{"formula": "α-cristobalite SiO2(101) with 4.9 single silanols per nm²", "case": "band of the antisymmetric N-C stretch of CH3 bonded to N (2 modes per cell) at the reacting site after the step Hf-O-H* + Hf(NMe2)4 → Hf-O-Hf(NMe2)3* + HNMe2 (earlier: HfCl4 binds at O-H and loses Cl as HCl, then H2O replaces the grafted group's Cl with OH, releasing HCl (three times)), 1.6 nm² cell", "xc": "r2SCAN+rVV10", "remark": "not checked against measurements; the product may have lower forms", "infrared intensity (per cell, field normal to the surface) [km/mol]": 16}
{"formula": "In-As bond breaking by H2O in the water-solvated In(OH)2(H2O)-AsH2 cluster model of InAs", "case": "hydrolytic cleavage in neat water with 3 additional explicit waters", "xc": "ωB97M-V/C-PCM//B3LYP-D4", "remark": "this method missed its lab check; the change with temperature is unreliable; the metal has fewer neighbors than in many solids, so may react far more easily than its film; the metal may hold too few waters; ωB97M-V's barriers on metals are below measured ones", "log10 of the Eyring rate per bond in s⁻¹ (80 °C, in pure water)": -5.9}
{"formula": "S vacancy with 2 H atoms added near the interface between amorphous HfO2 and monolayer WS2", "case": "located in the single layer of WS2, 1.5 Å off interface #1", "xc": "HSE06+D3(BJ)", "remark": "one site in one model; not checked against measurements", "binding energy (positive if bound) relative to 2 separate atoms of interstitial H 0.4 Å into the monolayer WS2 (Fermi level at the CBM of monolayer WS2) [eV]": 0.55}
{"formula": "borosilicate glass (BSG) with 4 B atoms per 15 Si atoms (Si30B8O72 cell)", "case": "reaction Si-O + NH3 → Si-NH2 + H-O of one molecule with one Si-O bond, for one representative 1.61 Å Si–O bond, attacked Si coordinated by 4 O, leaving O by 2 Si, Si–O–Si angle 144°", "xc": "r2SCAN on r2SCAN+rVV10 geometries", "remark": "barely checked against measurements; the glass is a bond-switching model; probably about 0.2 eV too low, to judge by coupled cluster on molecules", "transition-state energy (relative to the free gas and the empty glass) [eV]": 1.79, "activation barrier (from the molecule's lowest state beside the bond) [eV]": 1.99}
{"formula": "freestanding ZrO2 membrane with (-111) faces and 6 cation layers, derived from the monoclinic P21/c polymorph", "case": "Zr-site Sm doping in the second metal layer, 2 Sm and 1 vacant O site per 44 Å² of film, uncapped", "xc": "r2SCAN+rVV10", "remark": "not checked against measurements; includes a move of the O vacancy to the surface; the k-mesh can miss a band edge; 4f levels left out", "ionisation energy (face near the dopants) [eV]": 6.58, "ionisation energy (far face) [eV]": 6.84, "electron affinity (face near the dopants) [eV]": 2.56, "electron affinity (far face) [eV]": 2.81, "calculated band gap (counting any surface states) [eV]": 4.03}
{"formula": "a-InGaZnO4 with 6.9 surface OH sites per nm²", "case": "band of the O-H stretch of hydrogen-bonded OH bonded to Ga and In (one mode per cell) at the reacting site before the step O-H* + HfCl4 → O-HfCl3* + HCl, A_cell = 1.2 nm²", "xc": "r2SCAN+rVV10", "remark": "not checked against measurements; one small patch, and a learned potential made the glass", "infrared intensity (per cell, field normal to the surface) [km/mol]": 9.2}
{"formula": "amorphous phase of La2O3", "case": "reaction La-O + H2O → La-OH + H-O of one molecule with one La-O bond, one reaction site selected for a low transition state, bond length 2.45 Å, 6 O on the attacked La, 4 La on the leaving O, angles to that bond at O of 91°, 102° and 152°", "xc": "r2SCAN+rVV10", "remark": "this method missed its lab check on reaction energies; a learned potential made the glass; other bonds change too; the search is unsure in glasses with a metal; the attacked bond doesn't fully break", "reaction energy (from the free gas and the empty glass, negative if favourable) [eV]": -1.63}
{"formula": "conversion of Ta(CH3O)5(NH3)* to Ta(CH3OH)(CH3O)4(NH2)* on N-terminated ε-TaN(10-11)", "xc": "r2SCAN+rVV10//rev-vdW-DF2", "remark": "this method puts whole depositions too far uphill", "reaction energy (each species adsorbed separately) [eV]": 0.60}
{"formula": "all-amorphous Al2O3-on-In3GaZn2O8 stack", "case": "Al atom (bonded to 1 H at 1.67 Å and 3 O at 1.73 to 1.77 Å; bonded to the added H; 0.4 Å into the amorphous Al2O3 from the interface) at an O vacancy with added H (charge +1; 0.8 Å into the amorphous In3GaZn2O8 from the interface) in a stack", "xc": "HSE06", "remark": "one small model of the interface", "intrinsic-atomic-orbital (IAO) charge of Al (ground state) [e]": 1.22}
{"formula": "hydroxylated monoclinic ZrO2(001), with 7.5 bridging OH per nm², after adsorbing 1.9 HCl per nm²", "case": "removal of one surface atom as H2O(g), 1.07 nm² cell", "xc": "HSE06//r2SCAN+rVV10", "remark": "not checked against measurements; an upper bound", "removal energy (at the easiest site found, with any ligands taken from the surface) [eV]": 1.33}
{"formula": "non-crystalline In–Ga–Zn oxide with [In]:[Ga]:[Zn] = 2:1:1", "case": "In atom (bonded to 4 O; 3.02 Å from the defect) at interstitial H (charge +1; as a hydroxyl; nearest metals Zn at 2.6 Å, In at 2.7 Å, In at 3.0 Å, In at 3.0 Å and In at 3.0 Å)", "xc": "r2SCAN", "remark": "not checked against measurements; a learned potential made the glass; includes a lasting rearrangement of the glass; without the cell's charged background, about 0.2 eV higher per unit of positive charge; with the core hole its sign may differ", "initial-state In 1s binding-energy shift (relative to its element's mean in the defect-free film) [eV]": 0.43, "initial-state In 1s binding-energy shift (relative to the same atom without the defect) [eV]": -0.02}
{"formula": "a parallel bilayer of H-WTe2 on HfS2 in AbC AbA stacking", "case": "sites lettered from the bottom, anions in capitals, strained to a common lattice", "xc": "LDA", "remark": "not checked against measurements; rough, as the gap is nearly or fully closed", "valence band maximum relative to the vacuum above [eV]": -5.003, "conduction band minimum relative to the vacuum above [eV]": -5.008}